DFT-LDA gives orthorhombic ZnSnN2 in Pna21 a volume of 13.1 Å³ per atom.
PET-OMat-S (machine-learned potential) predicts that W in Im-3m has a shear modulus (VRH average) of 141.8 GPa, an isotropic Young's modulus in the Voigt–Reuss–Hill (VRH) scheme of 366.2 GPa, a second-order elastic constant C11 of 490.4 GPa, a second-order elastic constant C12 of 194.3 GPa, a second-order elastic constant C44 of 137.7 GPa and a VRH Poisson's ratio of 0.292. In experiments on it, the shear modulus is 151.4 GPa (single crystal, maximum over crystal directions), the Young's modulus is 400 GPa (wire), the C11 is 521 GPa (single crystal), the C12 is 204.6 GPa (bcc, 298 K), the C44 is 160.72 GPa (bcc, single crystal, 300 K, adiabatic) and the Poisson's ratio is 0.28 (bulk).